B20 AlPt (space group No. 198) by r2SCAN + SOC + Boltzmann transport (remark: the same calculation in r2SCAN missed its lab check) -> electron mean free path at 295 K, as ρλ over the phonon-limited resistivity 13.5 nm, current-weighted electron mean free path at 295 K 16.0 nm
monoclinic HfO₂ (space group No. 14), tantalum interstitial, net spin 0 μB at charge +5 and 1 μB at charge +4 by HSE06 hybrid DFT (remark: the same atoms are lower as another defect; an unsure charge correction; the host also self-traps holes; such energies were too low in their lab check) -> vertical emission energy if radiative (hole capture at charge +4) 1.28 eV, vertical photoionization energy (hole release from charge +5) 3.16 eV
gas-phase dissociative ionization e⁻ + PH2(tBu) → PH(tBu)⁺ (rearranged) + H + 2 e⁻ by ωB97M-V//ωB97X-D3(BJ) (remark: not checked against measurements) -> thermochemical threshold energy at 0 K 10.16 eV
one K atom on free-standing monolayer 1H-MoS2 with a vacancy of one Mo and all its six S neighbours by RPBE on r2SCAN+rVV10 geometries (remark: not checked against measurements; the empty opening is metastable) -> barrier to pass through the sheet from where it lands 1.74 eV
amorphous mixed oxide of indium, gallium and zinc in the atomic proportions 1:3:2, O atom (bonded to 2 Ga and 1 Zn; 3.99 Å from the defect) at interstitial H (charge -1; as H on metal; nearest metals Zn at 1.8 Å, In at 1.9 Å, Ga at 2.7 Å, In at 3.2 Å and Ga at 3.2 Å) by r2SCAN meta-GGA (remark: not checked against measurements; a learned potential made the glass; usually not the lowest form at this charge; without the cell's charged background, about 0.2 eV higher per unit of positive charge; with the core hole its sign may differ) -> initial-state O 1s binding-energy shift (relative to its element's mean in the defect-free film) 0.23 eV, initial-state O 1s binding-energy shift (relative to the same atom without the defect) -0.04 eV
interstitial Zn in a-SiN:H with 20 at.% H, Fermi level at mid-gap by r2SCAN meta-GGA (remark: not checked against measurements; the glass is a bond-switching model; no lower charge was tried; the guest binds to a flaw of the glass in some cells) -> most stable charge state 0.00 e
CO₂* → CO* + O* on Al/Ni-terminated NiAl(110) by r2SCAN+rVV10//rev-vdW-DF2 (remark: not checked against measurements) -> reaction energy (each species adsorbed separately) -0.66 eV
the aqueous equilibrium [Mg(H2O)6]²⁺ + C2H3O2⁻ ⇌ [Mg(C2H3O2)(H2O)5]⁺ + H2O, ligand, in any protonation state: acetate by ωB97M-V/SMD//B3LYP-D4 with no outer waters (remark: this method missed its lab check; the method's mean absolute error on like measurements is 8.1 log units) -> log10 of the binding constant at 25 °C 6.2, standard Gibbs energy of reaction at 25 °C -35.3 kJ/mol
Cl-passivated Ge(110), reaction GeH4(g) + Cl* → GeH3* + HCl(g) (exchange with a surface group; the two bonds swap partners) at a surface Ge atom, 1.36 nm² cell by RPBE//r2SCAN+rVV10 (remark: not checked against measurements; includes the strain of a crowded layer) -> activation barrier (from the adsorbed state) 3.06 eV, transition-state energy (relative to the separated reactants) 3.12 eV
hydroxylated anatase TiO2(001), with 4.7 terminal OH per nm², surface O atom (bonded to Ti, and to Ti of the adsorbate; 0.3 Å above the adsorbate-free surface's top heavy atom) beside the adsorbed product of the step O-Ti(OiPr)3* + H2O → O-Ti(OH)(OiPr)2* + iPrOH (earlier: Ti(OiPr)4 binds at O-H and loses OiPr as iPrOH), coverage 0.78 per nm² by r2SCAN+rVV10 (remark: the real surface's full reconstruction is left out; the product may have lower forms) -> bond length O-Ti 1.80 Å, bond length O-Ti (to the adsorbate) 1.82 Å
HCN adsorbed on Si-terminated MnP-type RhSi(011) (axes b < a < c) by rev-vdW-DF2 (remark: this method missed its lab check on binding energies) -> harmonic free energy of adsorption at 10 Pa (200 °C) 0.18 eV, harmonic free energy of adsorption at 10 Pa (300 °C) 0.43 eV, harmonic free energy of adsorption at 10 Pa (400 °C) 0.68 eV
decomposition SiH₃* → SiH₂* + H* over Ni-terminated δ-Ni₂Si(100), indexed with b < a < c by rev-vdW-DF2 -> Si-H distance in the transition state (breaking bond) 2.37 Å, magnitude of the transition state's imaginary frequency (rigid slab) 535 cm-1, net Bader charge on the adsorbate in the transition state 0.16 e, zero-point correction to the forward barrier -0.07 eV